Calculated properties

[GGA-PBEsol] Ni6CoPt [P-6m2]: total magnetic moment per atom = 0.74 μ_B/atom
[GGA-PBEsol] potassium tetrafluoromanganate(III) [P21/c], (010) facet, 11.5 Å thick film: total magnetic moment per atom = 0.67 μ_B/atom
[HSE12s] HfZr3VN5 [I4mm] (remark: not the ground state): total magnetic moment per atom = 0.25 μ_B/atom
[HSE12] Cr2Pt6B, (111) surface slab, thickness: approx. 14 Å, indexing: ordered cell: total magnetic moment per atom = 0.82 μ_B/atom
[GGA-PBEsol] Co2Pt2Ni3 [Cm]: total magnetic moment per atom = 0.84 μ_B/atom
[GGA-PBEsol] CuMnGaS3 [P1]: total magnetic moment per atom = 0.83 μ_B/atom
[optPBE-vdW] SrMnSi, (100) film, about 10 Å thick (on the ordered crystal's own axes): total magnetic moment per atom = 0.77 μ_B/atom
[r2SCAN+rVV10] Cr3Ru [P4/mmm] (remark: doubtful): total magnetic moment per atom = 0.49 μ_B/atom
[GGA-PBEsol] Fe2PdNi2 [P4/mbm]: total magnetic moment per atom = 1.47 μ_B/atom
[r²SCAN] CoNi3Cu10 [C2]: total magnetic moment per atom = 0.15 μ_B/atom
[r²SCAN] Pd3NiCu2 [P4/mmm], (110) facet, 4.1 Å thick film: total magnetic moment per atom = 0.28 μ_B/atom
[r²SCAN] Sn2NiF6 [P-3], (10-10) facet, 15.2 Å thick film: total magnetic moment per atom = 0.22 μ_B/atom
[HSE06] CaMn2NP, (100) surface slab, thickness: approx. 7 Å, indexing: ordered cell, substitution: Zn for outermost Mn: total magnetic moment per atom = 0.64 μ_B/atom
[r2SCAN+rVV10] Ru2Co [P-6m2]: total magnetic moment per atom = 0.54 μ_B/atom
[GGA-PBEsol] Fe5Pt5Pd2, (100) surface slab, thickness: approx. 12 Å, indexing: ordered cell, substitution: Co for outermost Fe: total magnetic moment per atom = 1.34 μ_B/atom
[GGA-PBEsol] Fe2Al [I41/amd], (001) facet, 11.2 Å thick film: total magnetic moment per atom = 1.37 μ_B/atom
[HSE06] TaTi2O6 [P-31m], (11-20) surface, 7.4 Å film: total magnetic moment per atom = 0.11 μ_B/atom
[HSE06] RhCo2 [P4/nmm], (001) surface, 10.4 Å film: total magnetic moment per atom = 1.71 μ_B/atom
[GGA-PBEsol] PdNi4, (110) surface slab, ~9 Å thick ({100} of the parent cubic lattice), outermost Pd replaced by Pt: total magnetic moment per atom = 0.63 μ_B/atom
[HSE06] VPt3, (001) surface slab, ~9 Å slab cut parallel to {0001} of the hexagonal parent structure, with Pd occupying the outermost Pt sites: total magnetic moment per atom = 0.43 μ_B/atom
[mBEEF] CaMo2O6 [C2/m]: total magnetic moment per atom = 0.22 μ_B/atom
[GGA-PBEsol] Hf2Co4Ga3 [C2/m], (010) facet, 6.4 Å thick film (remark: doubtful): total magnetic moment per atom = 0.05 μ_B/atom
[SOGGA11] Co2Pd4NiPt [Pm]: total magnetic moment per atom = 0.75 μ_B/atom
[GGA-PBEsol] BaIrSbO6 [P312]: total magnetic moment per atom = 0.22 μ_B/atom
[r²SCAN] Co3Ge2 [R-3m], (10-11) facet, 4.2 Å thick film: total magnetic moment per atom = 0.93 μ_B/atom
[r2SCAN+SOC] Ti2Pd2Sn [R-3m], (0001) facet, 4.7 Å thick film: total magnetic moment per atom = 0.38 μ_B/atom
[rMS-RPBEl] ScTiCo2 [P4/mmm], (110) facet, 4.2 Å thick film (remark: doubtful): total magnetic moment per atom = 0.09 μ_B/atom
[r²SCAN] Na2MoCl2F4 [C2/m]: total magnetic moment per atom = 0.22 μ_B/atom
[GGA-PBEsol] V2CrRh5 [Amm2] (remark: not the ground state): total magnetic moment per atom = 0.23 μ_B/atom
[revTPSS] 1T-VS2 [P-3m1]: total magnetic moment per atom = 0.26 μ_B/atom
[HSE06+D3(BJ)] VPt2S4Te2 [C2/m], 2D sheet, layer count 2: total magnetic moment per atom = 0.14 μ_B/atom
[r²SCAN] Tl2RuCl2Br4 [C2/m], (001) facet, 11.7 Å thick film: total magnetic moment per atom = 0.22 μ_B/atom